{"compound": "the gas-phase reaction GeH3(SiH3) → GeH2(SiH3) + H", "method": "PBE0-D3(BJ)", "bond dissociation enthalpy at 298 K [kJ/mol]": 329.9, "reaction entropy at 298 K and 1 bar [J/(mol K)]": 127}
{"compound": "the gas-phase reaction Ti(NMe2)4(AsH3) → Ti(NMe2)4 + AsH3", "method": "r2SCAN-D4//PBE0-D3(BJ)", "remark": "not checked against measurements; a ligand is only loosely held", "bond dissociation enthalpy at 298 K [kJ/mol]": 9.4}
{"compound": "gas-phase reaction SiCl3(StBu) → SiCl3 + StBu", "method": "ωB97M-V//PBE0-D3(BJ)", "remark": "not checked against measurements", "bond dissociation enthalpy at 298 K [kJ/mol]": 368.6, "Gibbs energy of reaction at 298 K and 1 bar [kJ/mol]": 314, "Gibbs energy of reaction at 500 K and 1 bar [kJ/mol]": 274, "Gibbs energy of reaction at 700 K and 1 bar [kJ/mol]": 235}
{"compound": "gas-phase reaction Sn(NHtBu)4 → Sn(NHtBu)3 + NHtBu", "method": "r2SCAN-D4//PBE0-D3(BJ)", "remark": "not checked against measurements", "bond dissociation enthalpy at 298 K [kJ/mol]": 228.9}
{"compound": "the gas-phase reaction YCp2(NHMe) → YCp2 + NHMe", "method": "ωB97M(2)//PBE0-D3(BJ)", "remark": "not checked against measurements", "bond dissociation enthalpy at 298 K [kJ/mol]": 385.0}
{"compound": "gas-phase reaction Cr(CO)5(PEt3) → Cr(CO)5 + PEt3", "method": "ωB97M-V//PBE0-D3(BJ)", "remark": "this method missed its lab check", "bond dissociation enthalpy at 298 K [kJ/mol]": 202.4, "Gibbs energy of reaction at 298 K and 1 bar [kJ/mol]": 143, "Gibbs energy of reaction at 500 K and 1 bar [kJ/mol]": 102, "Gibbs energy of reaction at 700 K and 1 bar [kJ/mol]": 62}
{"compound": "gas-phase reaction Si2H6 → SiH3 + SiH3", "method": "PBE0-D3(BJ)", "bond dissociation enthalpy at 298 K [kJ/mol]": 311.1, "reaction entropy at 298 K and 1 bar [J/(mol K)]": 160}
{"compound": "gas-phase reaction Ru(thd)3 → Ru(thd)2 + thd", "system": "thd: 2,2,6,6-tetramethyl-3,5-heptanedionato", "method": "ωB97M(2)//PBE0-D3(BJ)", "remark": "not checked against measurements", "bond dissociation enthalpy at 298 K [kJ/mol]": 373.7}
{"compound": "the gas-phase reaction PCl2(OH) → PCl2 + OH", "method": "r2SCAN-D4//PBE0-D3(BJ)", "remark": "not checked against measurements", "bond dissociation enthalpy at 298 K [kJ/mol]": 389.0}
{"compound": "gas-phase reaction Rh(Me-amd)(cod) → Rh(cod) + Me-amd", "system": "Me-amd: N,N'-dimethylacetamidinato, cod: 1,5-cyclooctadiene", "method": "ωB97M(2)//PBE0-D3(BJ)", "remark": "not checked against measurements; far from the other functionals", "bond dissociation enthalpy at 298 K [kJ/mol]": 407.1}
{"compound": "the gas-phase reaction Ti(MeCp)I3 → Ti(MeCp)I2 + I", "method": "ωB97M(2)//PBE0-D3(BJ)", "bond dissociation enthalpy at 298 K [kJ/mol]": 241.5}
{"compound": "the gas-phase reaction SeClI → SeCl + I", "method": "r2SCAN-D4//PBE0-D3(BJ)", "remark": "spin-orbit coupling is treated only roughly", "bond dissociation enthalpy at 298 K [kJ/mol]": 158.7}